Computed values

Calculations on rutile PtO2 with DFT-r2SCAN yield an energy of formation of -0.6 eV/atom. Measurements on PtO2 (phase not stated) find a formation enthalpy of -133.98 kJ/mol (298 K). Calculations on Cu3O2F2 in No. 14 (at a temperature of 300 K) with DFT-r2SCAN yield a median free path (heat carriers) of 28 nm, a median speed (heat carriers) of 2.4 km/s and a median lifetime (heat carriers) of 9.2 ps. With DFT-r2SCAN, we obtain for Ba2Sc2O5 in No. 123 a rms displacement along one axis at 0 K (Ba) of 0.039 Å, a rms displacement along one axis at 0 K (Sc) of 0.040 Å and a rms displacement along one axis at 0 K (O) of 0.065 Å. With HSE06+SOC, we obtain for holes in FeSe2 in Pa-3 a Seebeck coefficient at 600 K (doping 1e+18 per cm³) of 793 μV/K, a Seebeck coefficient at 600 K (doping 1e+19 per cm³) of 595 μV/K, a Seebeck coefficient at 600 K (doping 1e+20 per cm³) of 398 μV/K and a Seebeck coefficient at 600 K (doping 1e+21 per cm³) of 213 μV/K.